With r²SCAN, we obtain for an O atom (bonded to 2 In and 2 Zn at 2.05 to 2.14 Å) in InGaZnO4 (amorphous, low density, 5.53 g/cm³) (quenched structure 6, no defects) (remark: such values missed their lab check; a learned potential made the glass) a quadrupole coupling C_Q of ¹⁷O of -3.16 MHz and a field-gradient asymmetry η of 0.78.